r2SCAN+rVV10 gives atomic In on a single ZrS$_2$ sheet (1T polytype, isolated adatom) (remark: may depend on the cell and k-mesh) a distance to the nearest S atom (at its lowest site) of 2.88 Å, a height above the clean surface's outermost atom (at its lowest site) of 1.96 Å, a Bader charge (at its lowest site) of 0.75 e and a magnitude of its Hirshfeld spin moment (at its lowest site) of 0.00 μB.